With HSE06, we obtain for the Zn_Si-Ni_i associate in diamond cubic silicon (space group Fd-3m, no. 227) (charge -1, spin 1/2, about Cs symmetry, nucleus: Si with 4 Si at 2.33 to 2.36 Å, 4.52 Å from the atom with the most spin, mean of 2 alike) (remark: the isotropic part lacks core polarization) a smallest-magnitude principal value of the ²⁹Si hyperfine tensor of -24.2 MHz, an intermediate-magnitude principal value of the ²⁹Si hyperfine tensor of -24.5 MHz and a ²⁹Si A-tensor eigenvalue of greatest magnitude of -35.2 MHz. Calculations on Mn on Si's site in zinc-blende SiGe (space group F-43m) (an ordered alloy, charge +1, spin 1, about Td symmetry, nucleus: Si with 4 Ge at 2.40 Å, 6.8 Å from the atom with the most spin, mean of 12 alike) with HSE06 (remark: may be spin-contaminated; the isotropic part lacks core polarization) yield a smallest-magnitude principal value of the ²⁹Si hyperfine tensor of -1.02 MHz, an intermediate-magnitude principal value of the ²⁹Si hyperfine tensor of -1.51 MHz and a ²⁹Si A-tensor eigenvalue of greatest magnitude of -1.56 MHz.